Simulation summary

At the r2SCAN level, a 2D sheet of GaS (using the GaSe cell parameters) (remark: doubtful) shows a hole mass (harmonic mean over directions) of 1.841 m_e.

At the PBE level, ordered Ga₀.₅Al₀.₅P in P3m1 (at 0.5 GPa) shows a hole mass (harmonic mean over directions) of 0.317 m_e.

According to PBEsol, Al3AsSb2 in P3m1 has a hole mass (harmonic mean over directions) of 0.182 m_e, a shear modulus (Hill average) of 31.16 GPa, a Young's modulus (Hill average) of 79.32 GPa, an elastic constant C11 of 104.3 GPa and an elastic constant C12 of 36.54 GPa.

At the PBE level, a 2D sheet of ordered In₀.₅Ga₀.₅S (remark: doubtful) shows a hole mass (harmonic mean over directions) of 3.622 m_e.